Computed values

We ran r²SCAN+rVV10 on Fd-3m LaRu2(100) on P212121 As2O5(100) (remark: this method failed a lab check: work of separation) and found that its work per unit area to separate the interface into two free surfaces is 4.95 J m-2.